DFT results

We ran PBEsol+DMFT on CaRhSn5 in P4/mmm and found that its largest paramagnetic-state d-shell local moment at long times is 0.017 μB, its largest instantaneous d-shell moment m_inst is 1.131 μB and its quasiparticle mass enhancement is 1.021.
When CdHg2S3 in Cmc2_1 is calculated with r2SCAN, the calculated energy band gap is 0.43 eV.